Computed values

Task: estimate the LDA result for CdPI (No. 63).
Answer: theoretical VBM–CBM gap 0.0 eV